First-principles data

spinel Co<sub>3</sub>Se<sub>4</sub> (Fd-3m) by Boltzmann equation in r²SCAN (remark: without scattering by spins) -> κ<sub>ph</sub> anisotropy ratio (max/min, 300 K, r2SCAN-BTE) 1.00, 300 K lattice thermal conductivity (LTC) in the lowest-κ direction from r2SCAN Boltzmann transport calculations 16.87 W/m-K, average κ<sub>L</sub> (r2SCAN, 300 K) 16.87 W/m-K